First-principles data

## Sn2PtSe5S (Cm)
HSE results
remark: doubtful: it includes the strain energy of another functional's geometry
mixing enthalpy with respect to P-31m Sn2PtSe6 and P-31m Sn2PtS6: 2.770 meV per atom